Computed values

compound, symmetry, case, theory, result
Be3SiP2Se2, P-4m2, -, r2SCAN, magnetic moment 0.00 Bohr magnetons per atom
Ta2Nb2C3S2, P-3m1, -, "Meep, on r2SCAN+D4", WGP ER (λ = 248 nm) 43.3 dB; wire-grid transmittance T at λ = 248 nm 41 %
TbCu4Au, F-43m, -, r2SCAN, E_f -0.35 eV/atom
ScPd2Ge, Fm-3m, -, PBEsol, crystal density 8.76 g/cm^3; energy relative to competing phases 71 meV per atom; electronic DOS g(E_F) 0.44 per eV per atom
Ag2ZnTiTe4, I-42m, (001) facet, r2SCAN, E_vac − E_VBM 5.48 eV
ordered Hg0.5Cd0.5SnP2, I-4, temperature: 300, Boltzmann equation in r2SCAN+rVV10, direction-averaged lattice thermal conductivity κ_L at 300 K from dispersion-corrected r2SCAN 4.8 W/(m K); smallest principal value of the lattice thermal conductivity tensor at 300 K from the Boltzmann transport equation with r²SCAN 4.47 W/(m K); highest-to-lowest directional ratio of lattice thermal conductivity κ_l at 300 K obtained by solving the BTE with r2SCAN force constants 1.11; average relative linewidth ⟨Γ/ω⟩ at 300 K from the r2SCAN phonon Boltzmann equation 0.84 %; fractional contribution of intermode tunnelling to κ_ph at T = 300 K from the phonon Boltzmann equation in r2SCAN 1.15 %
Bi2PTe3IBr2, Cm, (021) facet, r2SCAN+rVV10, surface energy γ 0.39 J/m^2
AgCu2Sc3Se6, C2/m, (001) surface, r2SCAN, surface energy γ 0.37 J/m^2